Simulation summary

rhombohedral YOF (space group R-3m), interstitial K by DFT (r2SCAN) (remark: this charge state isn't settled; may be far off, from a poor partition) → net atomic charge of K from Bader analysis, defect charge state +1 0.77 e, net atomic charge of K from Bader analysis, defect charge state -2 0.75 e, net atomic charge of K from Bader analysis, defect charge state -3 0.74 e
luzonite-type Ga0.75Al0.25As, potassium replacing gallium (K_Ga), chemically ordered alloy by DFT (r2SCAN) (remark: this charge state isn't settled) → net atomic charge of K from Bader analysis, defect charge state +1 0.75 e